{"formula": "GaCd2AgSe4(010) slab", "sg": "#8", "case": "film 4.2 angstroms in thickness", "xc": "r²SCAN+D4", "remark": "doubtful: it includes the strain energy of another functional's geometry", "surface energy γ [J m-2]": 0.33}
{"formula": "TaGeSb", "sg": "P4/nmm", "xc": "PET-OMAD-S (machine-learned potential)", "softest optical mode frequency at q = 0 (negative if unstable) [cm^-1]": 92.97}
{"formula": "cubic hafnium pyrovanadate", "sg": "#205", "case": "Ir substitutional on vanadium, substituted fraction x = 1/8", "xc": "hybrid DFT (HSE06)", "lattice constant a [Å]": 8.882, "average of the 4 shortest interatomic distances from the doping site [Å]": 1.812, "relative change in volume per atom [%]": 0.528}
{"formula": "PbK2SeTe(010) slab", "sg": "#11", "case": "film 9.0 angstroms in thickness", "xc": "hybrid DFT (HSE06)", "average nearest-neighbour interatomic distance [Å]": 3.037, "slab thickness d between the centres of the outermost atoms [Å]": 7.746, "minimum interatomic distance [Å]": 2.756}
{"formula": "Al6Zn2Sr", "sg": "#123", "case": "neutral Sr vacancy, 36-atom cell, chemical potentials of the pure elements", "xc": "DFT (PBEsol)", "formation enthalpy [eV]": 2.63}
{"formula": "C54-titanium disilicide", "case": "K substitutional on Ti, doped with 25% potassium", "xc": "hybrid DFT (HSE06)", "density of states within about 0.4 eV of the Fermi energy [states/eV per atom]": 0.354}
{"formula": "GaCoZr4", "sg": "#124", "xc": "DFT (PBEsol)", "ΔHf [eV per atom]": -0.38}
{"formula": "CuHg2AlTe4", "sg": "Pmn21", "case": "Ni substituting for Al, 1 in 4", "xc": "hybrid DFT (HSE06)", "calculated widest DOS gap near the Fermi level EF [eV]": 0.330, "calculated occupied-unoccupied gap [eV]": 0.000}
{"formula": "InNbTi2(110) slab", "sg": "#225", "case": "film 6.9 angstroms in thickness", "xc": "DFT (PBEsol)", "density of states within about 0.2 eV of the Fermi energy [states/eV per atom]": 1.553}
{"formula": "RbMgCl3 (rubidium magnesium chloride)", "sg": "#221", "case": "Cu substitutional on Mg, substituted fraction x = 1/7", "xc": "PBEsol+D3", "net spin magnetization integrated over the cell [Bohr magnetons]": 1, "maximum local spin moment [Bohr magnetons]": 0.477}
{"formula": "Mg3MnO4", "sg": "Pmmm", "case": "F substituting for O (site 1 of 3), 1 in 16", "xc": "hybrid DFT (HSE06)", "remark": "doubtful", "net spin magnetization integrated over the cell [Bohr magnetons]": 0.250, "maximum local spin moment [Bohr magnetons]": 4.530}
{"formula": "Ga11ZnTi4", "sg": "#99", "case": "Hf substitutional on Ti (site 2 of 4), doped with 25% hafnium", "xc": "hybrid DFT (HSE06)", "density of states within about 0.4 eV of the Fermi energy [states/eV per atom]": 0.224}
{"formula": "geikielite (MgTiO3)", "sg": "R-3", "case": "Ta substituting for Mg, 1 in 14", "xc": "DFT (r2SCAN)", "net spin magnetization integrated over the cell [Bohr magnetons]": 3, "maximum local spin moment [Bohr magnetons]": 0.406}
{"formula": "InCuAu(001) slab", "sg": "#139", "case": "film 20.4 angstroms in thickness", "xc": "r²SCAN+SOC", "remark": "doubtful: it includes the strain energy of another functional's geometry", "surface energy γ [J m-2]": 0.79}
{"formula": "K2Po", "sg": "Fm-3m", "xc": "DFT (PBEsol)", "average volume per atom [Å³/atom]": 47.2}
{"formula": "Ga4InAs4Sb", "sg": "#44", "xc": "DFT (PBEsol)", "average volume per atom [Å³/atom]": 24.9}